Simulation summary

- AuGa2 on BeTe(001): DFT (r2SCAN) interfacial energy 0.51 J m-2
- NiAl contact to GaN(000-1): DFT (r2SCAN) interfacial energy 0.22 J m-2
- Be5Au contact to GaN(000-1): DFT (r2SCAN) interfacial energy -0.46 J m-2
- Pd5In3 contact to 6H-SiC(0001): DFT (r2SCAN) interfacial energy 1.35 J m-2
- In contact to BAs(001): DFT (r2SCAN) interfacial energy 0.32 J m-2
- HfNi2Ga contact to diamond(110): DFT (r2SCAN) interfacial energy 3.53 J m-2
- LaZn contact to ZnO(000-1): DFT (r2SCAN) interfacial energy -3.53 J m-2
- Re3B on CdS(0001): DFT (r2SCAN) interfacial energy 1.40 J m-2